Computed values

* KBaI3 (Pnma, No. 62), temperature: 300: Boltzmann equation in PET-MAD, on a structure that the potential relaxed and DFT didn't Tr(κL)/3 at 300 K (BTE, ML interatomic potential) 0.41 W/m-K, MLIP-BTE lattice thermal conductivity κL in the best-conducting direction at 300 K 0.43 W/m-K, κL along the lowest-κ direction at 300 K (MLIP, BTE) 0.41 W/m-K, κL,max/κL,min at 300 K (MLIP, BTE) 1.05, mean phonon thermal conductivity κph at 300 K for isotopically pure material (Boltzmann transport, machine-learned force field) 0.41 W/m-K, phonon ⟨Γ/ω⟩ at 300 K (MLIP, BTE) 5.6 %